Compound  Case  Functional  Remark  Result
(0001)-oriented α-quartz SiO2 taken from a bare surface of siloxane bridges to a loading of 1.4 adsorbed HBr per nm²  removal of one surface atom as H2O(g), cell area 1.44 nm²  rev-vdW-DF2//r²SCAN+rVV10  not checked against measurements; a rebuilt layer, which a real surface needn't reach; an upper bound  minimum removal energy over the sites sampled, any ligands coming from the surface 4.98 eV
two-atom system of uncharged Br and Y in free space  energetically lowest electronic state obtained  scalar-relativistic r²SCAN  -  energy of the next electron configuration found above the lowest at 2.2 Å separation 0.24 eV